Computed values

Ni2CuSn (I4/mmm) by DFT-PBEsol -> second-order elastic constant C13 163.4 GPa, second-order elastic constant C33 200.5 GPa, second-order elastic constant C44 91.36 GPa, polarization-averaged intraband plasma energy 6.421 eV, Drude plasma frequency for light polarized in the basal plane 5.690 eV, Drude plasma frequency for light polarized along c 7.679 eV
intermetallic Ti2NbAl5 (I4/mmm, #139) by DFT-r2SCAN -> mean atomic volume 16 Å^3/atom
NiZnGa (Pmmm) by DFT-HSE06 -> near-Fermi-level density of states (DOS, window half-width ≈ 0.2 eV) 0.265 states/eV per atom, mean Fermi velocity ⟨vF⟩ 10.10 10⁵ m/s
Mo3Cu (Cmmm) by PET-OMAD-S (machine-learned potential) (remark: without LO-TO splitting) -> highest Γ-point phonon frequency 264 1/cm
CuBiS2 (copper bismuth sulfide) (R-3m, #166) by DFT-HSE06 -> computed minimum direct energy gap 2.385 eV; vs experiment: CuBiS2 (Pnma): band gap = 1.65 eV (approximate value)
iron monoboride (Cmcm, #63), (001) in-plane biaxial strain of +2.4% by MACE-MPA-0 (machine-learned potential) -> E_strain 9.810 meV per atom, average of the two in-plane principal stresses (tension taken as positive) 8.479 GPa
CuGa4AlTe8 (P-42m) by PET-OMat-S (machine-learned potential) -> mean atomic volume 31 Å^3/atom
HfTi4VN6 (hafnium titanium vanadium nitride) (P3m1, #156) by DFT-HSE06 -> near-Fermi-level density of states (DOS, window half-width ≈ 0.4 eV) 0.367 states/eV per atom
intermetallic TiAgSn (F-43m, #216) by DFT (LDA) (remark: not the ground state) -> near-Fermi-level density of states (DOS, window half-width ≈ 0.2 eV) 1.469 states/eV per atom, mean Fermi velocity ⟨vF⟩ 1.860 10⁵ m/s, spin polarisation of the electronic states near the Fermi level 28.69 %, maximum local spin moment 0.221 Bohr magnetons
SrPbHf2O6 (Imm2), +2% uniaxial strain along [001], other dimensions held by DFT-r2SCAN -> lowest ω_opt(Γ) (< 0 if imaginary) 37.13 1/cm, one-third of the trace of the high-frequency dielectric tensor 4.869, directionally averaged long-wavelength refractive index 2.207
CsCu2BiCl6 (cesium copper bismuth chloride) (R-3, #148) by DD-RSH-CAM -> computed minimum direct energy gap 5.730 eV
Mo3Ni2 (C2/m) by DFT-PBEsol (remark: without LO-TO splitting) -> highest Γ-point phonon frequency 281 1/cm